Simulation summary

* NiPdZn2As2 (P-4m2, #115): DFT-HSE06 theoretical band-gap energy 0.0 eV